Simulation summary

At the vdW-DF-cx level, the (10-10) surface of Ca3Pd2In3Ge in P-62m (13.1 Å film) shows a DOS within ~0.2 eV of EF of 0.388 states/eV per atom. According to r²SCAN, a TiFeCoGa(110) slab in F-43m (4.1 Å thin film) (remark: doubtful) has a DOS within ~0.2 eV of EF of 0.766 states/eV per atom, a spin polarization near the Fermi level of -52.61 % and a largest local spin magnetic moment μ_spin of 2.357 μ_B.